Simulation summary

| crystal | symmetry | theory | enthalpy of formation [eV/atom] |
|---|---|---|---|
| Ga24HfGe5O48 | P2/m, monoclinic | r²SCANh | -2.11 |
| arsenopyrite-type RhSb2 | - | r²SCAN+rVV10 | -0.51 |